DFT results

rhombohedral Tm-Au-Al compound TmAu3Al7 in R-3c / DFT (r2SCAN) / mean interband ε″ (800–2500 nm): 24
Y2ScAuC in P4/mmm / DFT (r2SCAN) / mean interband ε″ (800–2500 nm): 18
orthorhombic Co-Pt compound Co3Pt in Pmmm / DFT (r2SCAN) / mean interband ε″ (800–2500 nm): 52
monoclinic Sc3PtSi3 (scandium platinum silicide) in C2/m / DFT (r2SCAN) / mean interband ε″ (800–2500 nm): 32
monoclinic Sc-Au-Al compound ScAu8Al2 in C2/m / DFT (r2SCAN) / mean interband ε″ (800–2500 nm): 53
trigonal Ca2LaSb2 (calcium lanthanum antimonide) in P-3m1 / r2SCAN+rVV10 / mean interband ε″ (800–2500 nm): 5.6
hexagonal La-Ni-Pd-Ga compound LaNiPdGa in P-6m2 / DFT (r2SCAN) / mean interband ε″ (800–2500 nm): 26
tetragonal Y2CoAl4Si2 (yttrium cobalt aluminum silicide) in I4/mmm / DFT (r2SCAN) / mean interband ε″ (800–2500 nm): 21
tetragonal Zr-Ag-In compound Zr5AgIn4 in P4/mmm / DFT (r2SCAN) / mean interband ε″ (800–2500 nm): 34
Ca2MgIr2Sn3 in Cm / DFT (r2SCAN) / mean interband ε″ (800–2500 nm): 31
orthorhombic Mn2ScBC in Cmcm / DFT (r2SCAN) / mean interband ε″ (800–2500 nm): 41
orthorhombic SnIn2PdIr2Y3 in Amm2 / DFT (r2SCAN) / mean interband ε″ (800–2500 nm): 28
hexagonal InTi4AsN2 in P-6m2 / DFT (r2SCAN) / mean interband ε″ (800–2500 nm): 37
monoclinic molybdenum diphosphide (MoP2) in C2/m / DFT (r2SCAN) / mean interband ε″ (800–2500 nm): 15
orthorhombic La-Ni-Cu-Cd compound La2NiCuCd4 in Amm2 / DFT (r2SCAN) / mean interband ε″ (800–2500 nm): 31
RhIrPt in P3m1 / DFT (r2SCAN) / mean interband ε″ (800–2500 nm): 86